O6 Ti2 Zr1 (Pbcn) was studied in r2SCAN, where its mass density equals 4.95 g/cm^3, its energy above the lowest-energy combination of other phases equals -1 meV per atom and its crystal binding energy relative to isolated atoms equals 7.02 eV atom⁻¹. In experiments on it, the density is 4.77 g/cm³ (srilankite).